Simulation summary

compound & method & work function Φ [eV] \\
\hline
Cu(111) under 3% of biaxial compression & r²SCAN+rVV10 & 5.1 \\